{"formula": "Al", "sg": "Fm-3m", "case": "cleavage through a sheet of Ir on Al sites in the (111) plane, 3.63 Ir per nm² or 1 per 4 primitive cells of the plane, neutral cell, cut between atomic planes 2.30 Å apart", "xc": "RPBE on rescaled r2SCAN geometries", "remark": "not checked against measurements", "W_sep(with Ir) − W_sep(pure) per Ir atom for rigid cleavage [eV]": 0.56, "ideal cleavage strength (rigid separation, estimated at the opening where the r2SCAN stress peaks) [GPa]": 13.6, "relative change in cohesive strength vs. the pure crystal (estimated at the r2SCAN peak-stress separation) [%]": 26.2}